{"formula": "AlWO4 (aluminum tungsten oxide)", "sg": "P21/c", "xc": "r2SCAN+U, Reuss's bound at 300 K", "r2SCAN+U Reuss bulk modulus B_R at room temperature [GPa]": 257.5}
{"formula": "kusachiite (Bi2CuO4)", "xc": "r2SCAN+U, Reuss's bound at 300 K", "r2SCAN+U Reuss bulk modulus B_R at room temperature [GPa]": 58.4}
{"formula": "CuAs2O4", "sg": "P42/mbc", "xc": "r2SCAN+U+rVV10, Reuss's bound at 300 K", "r2SCAN+U Reuss bulk modulus B_R at room temperature [GPa]": 37.9}